DFT results

According to TM, V4Mo3 (R-3m) has a density of electronic states g(E) within roughly 0.2 eV on either side of the Fermi level of 0.906 states/eV per atom.